r²SCAN run on amorphous In-Ga-Zn oxide (In:Ga:Zn = 2:1:3), 11 O atoms (those within 4 Å of the defect) at an O vacancy holding one H (charge +1; as H on metal; the missing O was bonded to 3 In and 1 Zn; nearest metals In at 2.0 Å, In at 2.1 Å, Zn at 2.5 Å, In at 2.6 Å and Zn at 3.2 Å) (remark: not checked against measurements; a learned potential made the glass; without the cell's charged background, about 0.2 eV higher per unit of positive charge) finished: average initial-state O 1s BE shift vs. the same atoms in the defect-free cell = 0.22 eV
r²SCAN run on amorphous In-Ga-Zn oxide (In:Ga:Zn = 3:2:1), 11 non-hydroxyl O atoms (those within 4 Å of the defect) at interstitial H (charge +1; as a hydroxyl; nearest metals Ga at 2.4 Å, Ga at 2.6 Å, Ga at 2.6 Å, In at 2.6 Å and In at 2.9 Å) (remark: not checked against measurements; a learned potential made the glass; without the cell's charged background, about 0.2 eV higher per unit of positive charge) finished: average initial-state O 1s BE shift vs. the same atoms in the defect-free cell = 0.16 eV
r²SCAN run on amorphous In-Ga-Zn-O (In:Ga:Zn = 2:3:1), 16 O atoms (those within 4 Å of the defect) at an O vacancy with one H 2.0 Å away (charge -1; as H on metal; the missing O was bonded to 1 In and 2 Ga; the metals nearest to the vacant site are In at 1.5 Å, Ga at 2.0 Å, Ga at 2.6 Å, Zn at 3.3 Å and Ga at 3.4 Å) (remark: not checked against measurements; a learned potential made the glass; it may ionize in a larger cell; metals trap two of the electrons, and in HSE06 such forms are almost never as stable as charge +1; without the cell's charged background, about 0.2 eV higher per unit of positive charge) finished: average initial-state O 1s BE shift vs. the same atoms in the defect-free cell = -0.05 eV
r²SCAN run on amorphous In-Ga-Zn-O (In:Ga:Zn = 1:1:2), 10 O atoms (those within 4 Å of the defect) at interstitial H (charge -1; as H on metal; nearest metals Zn at 1.7 Å, Zn at 1.8 Å, Zn at 2.8 Å, Zn at 3.0 Å and In at 3.0 Å) (remark: not checked against measurements; a learned potential made the glass; usually not the lowest form at this charge; without the cell's charged background, about 0.2 eV higher per unit of positive charge) finished: average initial-state O 1s BE shift vs. the same atoms in the defect-free cell = -0.19 eV